Simulation summary

Q: What does GGA-PBEsol give for ordered W0.5Mo0.5Pt (space group Pmmm)?
A: The formation enthalpy is -0.26 eV/atom.